DD-PBE0 on HSE06 geometries predicts that a pair made of S replacing C and a missing C atom (S_C–V_C) in 4H-silicon carbide (4H polytype, charge +1, spin 1/2, on the hexagonal site of C and the quasi-cubic site of C, about Cs symmetry, nucleus: S with 4 Si at 2.15 to 2.44 Å, part of the defect, 3.48 Å from the atom with the most spin) has a ³³S quadrupolar coupling constant CQ of 7.90 MHz and an atomic spin population (Voronoi partitioning) of -0.001 electrons.
transition-state theory on rev-vdW-DF2 with r²SCAN+rVV10's prefactor predicts that a lone Ir adatom on the dehydroxylated, siloxane-reconstructed α-quartz SiO₂(0001) surface (remark: the same calculation in r2SCAN+rVV10 missed its lab check on barriers) has a jump rate per path along the easiest diffusion direction at 25 °C of 1.1e-06 s⁻¹, a jump rate per path along the easiest diffusion direction at 100 °C of 0.0065 s⁻¹, a jump rate per path along the easiest diffusion direction at 250 °C of 130 s⁻¹ and a jump rate per path along the easiest diffusion direction at 400 °C of 32000 s⁻¹.
HSE06 predicts that Pd replacing Al (Pd_Al) in Ga₇AlAs₈ (space group #216) (chemically ordered alloy) (remark: spin-orbit coupling matters here, and is left out; less sure for a partly filled d or f shell; a lower state may be missing) has a transition level ε(-/2-) measured from the VBM of 1.16 eV and a transition level ε(-/2-) measured down from the CBM of 0.33 eV.
G0W0@ωB97X-D3(BJ)//ωB97X-D3(BJ) predicts that gaseous IrCp(PH3) (name: (cyclopentadienyl)(phosphine)iridium) (remark: not checked against measurements) has a BE of occupied level 19 (levels counted from the highest, degeneracies grouped) of 17.6 eV, a BE of occupied level 20 (levels counted from the highest, degeneracies grouped) of 18.0 eV, a BE of occupied level 21 (levels counted from the highest, degeneracies grouped) of 21.2 eV, a BE of occupied level 22 (levels counted from the highest, degeneracies grouped) of 22.5 eV and a BE of occupied level 23 (levels counted from the highest, degeneracies grouped) of 27.0 eV.